| Crystal | Symmetry | Functional | Result |
|---|---|---|---|
| orthorhombic ZnGaAsTe | Pmn2<sub>1</sub> | r2SCAN with spin-orbit coupling | spin-orbit split-off energy Δ<sub>SO</sub> (r2SCAN) 0.610 eV; VBM spin splitting (r2SCAN) 1 meV; r2SCAN Rashba coefficient α<sub>R</sub> at the valence band maximum 0.23 eV Å; fraction of the valence-band-edge spin texture along a single axis (r2SCAN) 97 %; overall weight of one spin axis in the VB-edge spin texture with the r2SCAN meta-GGA 92 % |
| half-Heusler ScPdSb | - | r2SCAN with spin-orbit coupling | spin-orbit split-off energy Δ<sub>SO</sub> (r2SCAN) 0.214 eV; VBM spin splitting (r2SCAN) 0.000 meV; spin splitting at the bottom of the conduction band with the r2SCAN meta-GGA 3 meV; r2SCAN Rashba coefficient α<sub>R</sub> at the CBM 0.17 eV Å; proportion of conduction band edge spin polarization along one axis, r2SCAN meta-GGA 50 % |